Calculated properties

compound & symmetry & system & functional & remark & result \\
\hline
monoclinic Zr2Ta2WC5 & C2/m & neutral vacancy on the Zr sublattice (VZr), 30-site supercell & r²SCAN+rVV10+SOC & - & electronic DOS in a window of about ±0.4 eV centered on the Fermi energy 0.253 states/eV per atom \\
monoclinic Y2CrMnO6(010) surface & P21/c & 8.5 Å thin film & PET-OMat-S (machine-learned potential) & not the ground state & surface energy per unit area 1.18 J/m² \\
tetragonal Mn2FePtNi2 & P4mm & - & EV93 & - & calculated band gap 0.00 eV \\
monoclinic Na2ScCrSe4 & P2/m & substitutional Cd on the Cr site (CdCr), 1 out of 4 & PBEsol+DMFT & - & highest long-lived on-site d-electron moment in the paramagnetic (PM) phase 3.287 μ_B; max. instantaneous d moment 3.491 μ_B \\
trigonal ZrTa2Pt2Se10 & P3m1 & neutral vacancy on the Pt sublattice (VPt) (site 1 of 2), 45-atom supercell, referenced to the pure elements & vdW-DF2 & doubtful: it includes the strain energy of another functional's geometry & formation enthalpy 2.30 eV \\
tetragonal PbPdF4 & I4/mcm & neutral native Pd interstitial (Pd_{i}), 24-site supercell & DFT-LDA & - & calculated energy of the lowest unoccupied state relative to the highest occupied state 0.000 eV \\
normal spinel MgAl2O4 & - & substitutional In on the Mg site (InMg), 1 out of 8 & r2SCAN meta-GGA & - & total spin magnetic moment of the cell 1 μ_B; max. atomic spin moment ms 0.152 μ_B \\
monoclinic Ba4GeTeBr2 & P2/m & - & SG4 & - & GH 12.22 GPa; VRH Young's modulus 30.70 GPa; νH 0.257; polycrystalline longitudinal sound velocity 2.781 km/s; transverse acoustic velocity vT in polycrystalline form 1.591 km/s; elastic-constant Debye temperature TD 155.1 K \\